## Y2Sc2ZrP3 (space group P-1)
r2SCAN+rVV10 results
formation energy: -1.31 eV/atom

## BaNiTiO4 (space group P1)
r2SCAN+U results
formation energy: -2.75 eV/atom

## CaPt3P2F2 (space group C2/m)
r2SCAN results
formation energy: -1.78 eV/atom

## CsBaBi (space group Pnma)
r2SCAN+rVV10 results
formation energy: -0.93 eV/atom

## YAu3O3 (space group C2/m)
r2SCAN results
formation energy: -1.40 eV/atom

## CaGe2Br6 (space group P-31m)
r2SCAN results
formation energy: -1.11 eV/atom

## Z-phase CrTaN (space group P4/nmm)
r2SCAN results
formation energy: -0.82 eV/atom

## RuNbO5 (space group P2/c)
r2SCAN+rVV10 results
formation energy: -1.98 eV/atom

## In2RuO5 (space group P-3c1)
r2SCAN results
formation energy: -1.50 eV/atom

## GaAlO3 (space group Pna21)
r2SCANh results
formation energy: -2.71 eV/atom

## YBiIrO5 (space group P-4m2)
r2SCAN+rVV10 results
formation energy: -1.97 eV/atom

## Fe3(PO4)(OH)6·3H2O (space group C2/m)
r2SCAN+U+rVV10 results
formation energy: -1.40 eV/atom